Calculated properties

We ran RPBE ΔSCF on r²SCAN+rVV10 geometries on a surface Pt atom (bonded to 9 Pt, and to F of the adsorbate; level with the adsorbate-free surface's top heavy atom; one of 2 alike) beside reacted ClF3 (split into ClF (on Pt) and 2 × F (on Pt)) on clean Pt(111) surface (coverage 0.94 × 10¹⁴ cm⁻²) (remark: its lab check passed, but had no case like this; other products may be lower) and found that its Pt 4f7/2 BE (vs. E$_{F}$, one-point calibration to experiment) is 71.21 eV and its Pt 4f7/2 BE shift from the substrate signal is 0.15 eV.